formula  space group  system  functional  remark  result
Nb2Pt2S4Te3Se  P1, No. 1  -  DFT (LDA)  doubtful: it includes the strain energy of another functional's geometry  excess enthalpy over a mechanical mixture of Cm NbPtS2Se2 and Cm NbPtS2Te2 -5.126 meV atom⁻¹
Ag2Al  P-62m  -  DFT-HSE06  -  volume 16.7 Å3/atom
MgMo4Ir5  P4/mmm  (110) surface, 7.8 Å film  HISS  doubtful: it includes the strain energy of another functional's geometry  E_surf 3.32 J m⁻²
Tl2HfSe3 (thallium hafnium selenide)  P21/m, No. 11  2D form, 1 layer  r2SCAN+rVV10  -  harmonic mean of the directional hole effective masses 0.406 m_0
La3HfSb5 (lanthanum hafnium antimonide)  P63/mcm, No. 193  neutral Sb on the Hf site, 36-atom cell  DFT-PBEsol  -  electronic DOS in a window of about ±0.4 eV centered on the Fermi energy 0.342 states/eV per atom
TiCoSi  P-62m  Ag substituting for Co, 1 in 9  r2SCAN+rVV10  -  electronic DOS in a window of about ±0.4 eV centered on the Fermi energy 0.643 states/eV per atom
Y3Te2Se(001) slab  I4/mmm, No. 139  9.1 Å film  r2SCAN+SOC  -  electronic DOS in a window of about ±0.2 eV centered on the Fermi energy 0.382 states/eV per atom
Cs2In2As2S  -  (110)-oriented slab, about 12 Å thick (on the ordered crystal's own axes), with Tl for the outermost Cs  HSE12  -  E_vac − E_VBM 5.27 eV
CuCoNiO4  Imma  neutral Cu vacancy, 28-atom cell  HISS  doubtful: the cells may be in different spin or electronic states, so their differences needn't come from the stated change  theoretical largest gap near EF 0.484 eV; theoretical occupied-unoccupied gap 0.484 eV
wolframite InTaO4  -  Pt-on-In substitution, 12.5% Pt  DFT-PBEsol  -  net μ_spin per cell 1 μ_B; highest spin moment of any atom 0.502 μ_B
intermetallic Sc2Co3Al  R-3m, No. 166  neutral Al-site vacancy, 24-atom cell, from the pure elements  DFT-HSE06  doubtful: it includes the strain energy of another functional's geometry  E_form -4.68 eV
MgIn2Ga9  P4/mmm  -  DFT-PBEsol  -  electronic DOS in a window of about ±0.4 eV centered on the Fermi energy 0.407 states/eV per atom